Formula  System  Theory  Remark  Result
a free-standing (-111) film of 5 cation layers cut from monoclinic (P21/c) ZrO2  2×1 cell, bare  one-shot HSE06 on r2SCAN+rVV10 orbitals and geometries  not checked against measurements  surface formation energy (mean of both faces) 1.0 J m⁻²; ΔE vs. bulk monoclinic (P21/c) 288.9 meV per cation
unsupported (001) nanosheet comprising 3 cationic layers of orthorhombic Pca21-HfO2  polar axis [001], coverage of 2 H2O per 26 Å² on each face, with 1 H⁺ per 26 Å² shifted from the positive face to the negative face  PBEsol on r2SCAN+rVV10 geometries  not checked against measurements  surface formation energy (mean of both faces, relative to the crystal and free H2O at 0 K) -0.3 J m⁻²; E_rel w.r.t. monoclinic P21/c bulk and H2O(g) at 0 K -97.5 meV per cation; bulk energy difference ΔE, parent phase minus monoclinic (P21/c) phase 60.0 meV per cation; reaction energy per cell of the bare film taking up H2O (negative when exothermic) -8.487 eV
freestanding Hf0.5Zr0.5O2 membrane with (211) faces and 4 cation layers, derived from the antipolar orthorhombic Pbca polymorph  indexing cell: 10.0 × 5.2 × 5.1 Å, cation order: alternating Hf/Zr planes, adsorbates: none  LDA on r2SCAN+rVV10 geometries  not checked against measurements  surface formation energy (mean of both faces) 1.5 J m⁻²; ΔE vs. bulk monoclinic (P21/c) 551.5 meV per cation; bulk energy difference ΔE, parent phase minus monoclinic (P21/c) phase 26.8 meV per cation; absolute value of the vacuum-level discontinuity across the film 0.02 eV